DFT results

rhombohedral Hg2STe in #160 (-0.75% uniaxial strain along [11-20]) was studied in SevenNet-0 (machine-learned potential), where its energy relative to the unstrained cell equals 0.112 meV/atom and its uniaxial stress, positive in tension equals -0.157 GPa.
Within GFN1-xTB (tight binding), ε-Ti2N in P42/mnm (+1% biaxial strain in the (001) plane, other dimensions held) is found to have an energy relative to the unstrained cell of 3.877 meV/atom and a mean in-plane stress, positive in tension of 3.799 GPa.
rhombohedral AlScN2 in #166 (+1% biaxial strain in the (10-10) plane) was studied in GGA-PBE (remark: doubtful: it includes the strain energy of another functional's geometry), where its energy relative to the unstrained cell equals -2.761 meV/atom.
Ni4SiGe3 in Pm (-1% uniaxial strain along [010]) was studied in PET-OMAD-S (machine-learned potential), where its energy relative to the unstrained cell equals 0.215 meV/atom and its uniaxial stress, positive in tension equals -0.496 GPa.
Within r²SCAN, orthorhombic ZrNb3O8 in #65 (+2.4% biaxial strain in the (010) plane) is found to have an energy relative to the unstrained cell of 19.55 meV/atom and a mean in-plane stress, positive in tension of 12.24 GPa.
Within PET-OMat-S (machine-learned potential), orthorhombic CrMo2N3 in #36 (+2.4% biaxial strain in the (001) plane) is found to have an energy relative to the unstrained cell of 10.94 meV/atom and a mean in-plane stress, positive in tension of 7.142 GPa.
Within PET-MAD-S 1.6 (machine-learned potential), a nanosheet of SnCuO2 (+1% uniaxial strain along a shortest lattice vector) is found to have an energy relative to the unstrained cell of 0.704 meV/atom and a uniaxial stress, positive in tension of 0.610 N/m.
Within LDA, BaPbZr2O6 in Pmm2 (+1.5% biaxial strain in the (001) plane) is found to have an energy relative to the unstrained cell of 5.612 meV/atom and a mean in-plane stress, positive in tension of 4.336 GPa.
MnFeCoNi5 in Pmm2 (+3.6% biaxial strain in the (001) plane, other dimensions held) was studied in PET-OMat-S (machine-learned potential), where its energy relative to the unstrained cell equals 32.17 meV/atom and its mean in-plane stress, positive in tension equals 11.85 GPa.
Within LDA, rhombohedral Ga2TeSe in #160 (-2% biaxial strain in the (0001) plane) is found to have an energy relative to the unstrained cell of 6.769 meV/atom and a mean in-plane stress, positive in tension of -2.161 GPa.
CaPbZrTiO6 in Pm (+2% biaxial strain in the (010) plane) was studied in MACE-MPA-0+D3(BJ) (machine-learned potential), where its energy relative to the unstrained cell equals 4.124 meV/atom and its mean in-plane stress, positive in tension equals 2.280 GPa.
orthorhombic InSbPAs in #25 (+1.5% biaxial strain in the (010) plane) was studied in PET-OMAD-S (machine-learned potential), where its energy relative to the unstrained cell equals 2.461 meV/atom and its mean in-plane stress, positive in tension equals 0.922 GPa.
monoclinic Ti2ZrHfGe4Si4 in #5 (+2.4% uniaxial strain along [100]) was studied in CHGNet 0.3.0 (machine-learned potential), where its energy relative to the unstrained cell equals 2.576 meV/atom and its uniaxial stress, positive in tension equals 2.004 GPa.
Within r²SCAN, tetragonal PbCdCs2Br6 in #123 (+1.5% biaxial strain in the (100) plane) is found to have an energy relative to the unstrained cell of 2.616 meV/atom and a mean in-plane stress, positive in tension of 0.783 GPa.
Within MACE-MPA-0 (machine-learned potential), 21R-SiC in R3m (-1% uniaxial strain along [0001]) is found to have an energy relative to the unstrained cell of 1.761 meV/atom and a uniaxial stress, positive in tension of -5.392 GPa.
Within SCAN, cubic VGe3 in #223 (+0.8% uniaxial strain along [111]) (remark: doubtful) is found to have an energy relative to the unstrained cell of -0.010 meV/atom and a uniaxial stress, positive in tension of 0.097 GPa.
SiGe in Pmma (+1% biaxial strain in the (001) plane, other dimensions held) was studied in Tersoff (force field), where its energy relative to the unstrained cell equals 2.605 meV/atom and its mean in-plane stress, positive in tension equals 1.921 GPa.
Within MACE-MPA-0+D3(BJ) (machine-learned potential), hexagonal MoWSe2Te2 in #187 (+1% biaxial strain in the (0001) plane) is found to have an energy relative to the unstrained cell of 2.168 meV/atom and a mean in-plane stress, positive in tension of 1.557 GPa.
antifluorite Li2Te in #225 (-4.5% uniaxial strain along [001], other dimensions held) was studied in revPBE+D3, where its energy relative to the unstrained cell equals 6.863 meV/atom and its uniaxial stress, positive in tension equals -2.225 GPa.
tetragonal LaOCl (+3% biaxial strain in the (100) plane) was studied in PET-OMAD-S (machine-learned potential), where its energy relative to the unstrained cell equals 9.082 meV/atom and its mean in-plane stress, positive in tension equals 1.340 GPa.
Within PET-OMat-S (machine-learned potential), SrBaRhO4 in I4mm (+2.4% biaxial strain in the (001) plane) is found to have an energy relative to the unstrained cell of 9.978 meV/atom and a mean in-plane stress, positive in tension of 4.183 GPa.
Within SevenNet-0 (machine-learned potential), trigonal AlGaBAs3 in #156 (+0.8% biaxial strain in the (0001) plane) is found to have an energy relative to the unstrained cell of 1.027 meV/atom and a mean in-plane stress, positive in tension of 1.024 GPa.
A nanosheet of Pd2TeSeS2 (+2% biaxial strain in its plane) was studied in GGA-PBE, where its energy relative to the unstrained cell equals 7.205 meV/atom and its mean in-plane stress, positive in tension equals 1.054 N/m.
Within Stillinger-Weber (force field), monoclinic Zn3CdS4 in #6 (-2.4% biaxial strain in the (100) plane) is found to have an energy relative to the unstrained cell of 10.93 meV/atom and a mean in-plane stress, positive in tension of -3.521 GPa.